Calculated properties

| compound | space group | system | theory | result |
|---|---|---|---|---|
| CuCa2O3 | Immm, no. 71 | Mg_Cu, 1 in 5 | r2SCAN+D3(BJ)-ATM | density of states within about 0.4 eV of the Fermi level 0.124 states/eV per atom |
| Mo3Ta3C4 | P4mm, no. 99 | V_Ta× (site 1 of 3), 40-atom cell | optPBE-vdW | density of states within about 0.4 eV of the Fermi level 0.473 states/eV per atom |
| SnAl2GaRhSc3Ge | Pm, no. 6 | - | r2SCAN | density of states within about 0.4 eV of the Fermi level 0.340 states/eV per atom; shear modulus (Hill average) 68.82 GPa; Young's modulus (Hill average) 168.7 GPa; energy of mixing from Sc3RhGaAl2Ge2 and Sc3RhGaAl2Sn2 in the Amm2 structure 9.566 meV/atom; Poisson's ratio (Hill average) 0.225; longitudinal speed of sound in a polycrystal 5.902 km/s |
| Cr3Si-type Nb3Si | - | - | optB88-vdW | density of states within about 0.4 eV of the Fermi level 1.098 states/eV per atom |